Simulation summary

1. Ag2BeF4 [I-42m]: OFR2 formation energy from the elements -1.87 eV per atom
2. Ti2MoC2 [P-6m2]: WC (remark: doubtful: it includes the strain energy of another functional's geometry) formation energy from the elements -0.56 eV per atom
3. MoV2Ge2 [P4/mbm]: r2SCAN+D3(BJ)-ATM formation energy from the elements -0.19 eV per atom
4. CrAg5 [C2/m]: LAK (remark: doubtful: it includes the strain energy of another functional's geometry) formation energy from the elements 0.20 eV per atom
5. TiVSe3Te [Pm]: r2SCAN+D3(BJ) formation energy from the elements -0.96 eV per atom
6. BeSnPBi [Cc]: SCAN (remark: doubtful: it includes the strain energy of another functional's geometry) formation energy from the elements -0.02 eV per atom
7. SrBaSTe [R3m]: r2SCAN+rVV10 formation energy from the elements -2.26 eV per atom
8. Mn8Ru3Pd [P4/mmm]: PBEsol (remark: doubtful) formation energy from the elements 0.13 eV per atom
9. ZrNb2AlC2 [P63/mmc]: r²SCAN formation energy from the elements -0.78 eV per atom
10. InCuMn2 [F-43m]: RPA@PBEsol (remark: doubtful: it includes the strain energy of another functional's geometry) formation energy from the elements 0.02 eV per atom
11. MgGeIn2Ga2O8 [Cm]: SevenNet-0 (machine-learned potential) (remark: doubtful: it relaxed to a cell whose proportions differ from the given one's by over 8%) formation energy from the elements -1.69 eV per atom
12. Co4MoTa [P-3m1]: HSE06 (remark: doubtful) formation energy from the elements -0.01 eV per atom